LC-ωPBE-D3(BJ)/SMD//B3LYP-D4 run on H₃PO₄-facilitated water attack on cluster-modeled SiCN (Si(OH)₃-NHSi(CH₃)₃) with Si-N bond rupture in an aqueous medium, 3 additional explicit water molecules, 1 M etchant, associative mechanism (remark: this method missed its lab check) finished: free energy of the pre-reaction complex with respect to the isolated reactants at 25 °C = -9.1 kJ mol⁻¹, G_rel of the 1st TS (forming Si–O bond, 25 °C, zero at separated reactants) = 27.8 kJ mol⁻¹, free-energy difference at 25 °C (first intermediate, an adduct, minus separated reactants) = 20.8 kJ mol⁻¹, relative Gibbs energy of the adduct INT2 (25 °C, separated reactants as zero) = 14.8 kJ mol⁻¹, ΔG(TS3, Si–N cleavage) vs. separated reactants at 25 °C = 32.8 kJ mol⁻¹, G(product complex) − G(separated reactants) at 25 °C = -63.0 kJ mol⁻¹